Simulation summary

At the G0W0@ωB97X-D3(BJ)//ωB97X-D3(BJ) level, gaseous Ga(C5Me5)Me2 (name: dimethyl(pentamethylcyclopentadienyl)gallium) (remark: not checked against measurements) shows a binding energy of occupied level 14 (counted from the highest, with levels of like energy grouped) of 19.7 eV, a binding energy of occupied level 15 (counted from the highest, with levels of like energy grouped) of 21.5 eV, a binding energy of occupied level 16 (counted from the highest, with levels of like energy grouped) of 22.5 eV, a binding energy of occupied level 17 (counted from the highest, with levels of like energy grouped) of 22.8 eV, a binding energy of occupied level 18 (counted from the highest, with levels of like energy grouped) of 24.2 eV and a binding energy of occupied level 19 (counted from the highest, with levels of like energy grouped) of 24.2 eV.
According to G0W0@ωB97X-D3(BJ)//ωB97X-D3(BJ), gaseous GaBr3(C2H4) (name: tribromo(ethylene)gallium) (remark: not checked against measurements) has a binding energy of occupied level 14 (counted from the highest, with levels of like energy grouped) of 27.6 eV.